crystal & functional & remark & theoretical gap without tail states [eV] \\
\hline
a-Ge0.25Si0.08Te0.141Se0.529 & HSE & a learned potential made the glass & 2.04 \\
a-Ge0.225Sb0.13Se0.645 & HSE & a learned potential made the glass & 2.29 \\
a-Ge0.4Si0.17Se0.383S0.047 & HSE & a learned potential made the glass & 1.75 \\
a-As0.39Sb0.2Se0.143S0.266 & HSE & a learned potential made the glass & 1.92 \\
amorphous Sb20Si17As11Se52 & HSE & a learned potential made the glass & 2.21 \\
a-Ge0.32As0.2Se0.48 & HSE & a learned potential made the glass & 1.83 \\
amorphous Ge22S52.3Te25.7 & HSE & a learned potential made the glass & 2.13 \\
a-Se0.6As0.4 & r2SCAN+D3 & a learned potential made the glass & 1.65 \\
a-Ge0.14As0.27Te0.59 & HSE & a learned potential made the glass & 1.32 \\
a-Ge0.295As0.2Se0.505 & r2SCAN+D3 & a learned potential made the glass & 1.52 \\